Computed values

## thermal ALD of molybdenum on Mo(110) from molybdocene dichloride, then O$_3$, doses: 10 Pa for 2 s then 100 Pa for 10 s, with 5 s purges
a mean-field microkinetic model on r2SCAN+rVV10//rev-vdW-DF2 (worse than guessing on published processes) results
remark: this model missed its lab check; the precursor already loosens a ligand as it lands; the model has no sink for the precursor's carbon, so any that stays limits growth; saturation is unsure, as dense layers rebuild the surface; no growth of Mo, with solid MoO2 favoured; that may be false, as this functional puts deposition too far uphill
net Mo growth per cycle (400 °C): 0.00 atoms/nm²

## three-step thermal ALD of Mo$_5$Si$_3$ with MoF$_6$, SiHCl$_3$ and H$_2$ pulses, in that order, on Si-terminated Mo$_5$Si$_3$(110), doses: 10 Pa for 2 s then 100 Pa for 10 s then 100 Pa for 10 s, with 5 s purges
a mean-field microkinetic model on r2SCAN+rVV10//rev-vdW-DF2 (worse than guessing on published processes) results
remark: this model missed its lab check; saturation is unsure, as dense layers rebuild the surface; no growth of Mo5Si3, with solid MoF3 favoured; that may be false, as this functional puts deposition too far uphill
net Mo growth per cycle (100 °C): 0.00 atoms/nm²
net Si growth per cycle (100 °C): 0.00 atoms/nm²
net Mo growth per cycle (200 °C): 0.00 atoms/nm²
net Si growth per cycle (200 °C): 0.00 atoms/nm²

## thermal atomic layer deposition of MoSi$_2$ from MoCl$_4$ followed by SiH$_3$N(CH$_3$)$_2$ on the Mo/Si-terminated (110) surface of tetragonal MoSi$_2$, doses: 10 Pa for 2 s then 100 Pa for 10 s, with 5 s purges
a mean-field microkinetic model on RPBE//rev-vdW-DF2 (worse than guessing on published processes) results
remark: this model missed its lab check; saturation is unsure, as dense layers rebuild the surface; no growth of MoSi2, with solid C favoured; that may be false, as this functional puts deposition too far uphill
net Mo growth per cycle (100 °C): 0.0053 atoms/nm²
net Si growth per cycle (100 °C): 0.011 atoms/nm²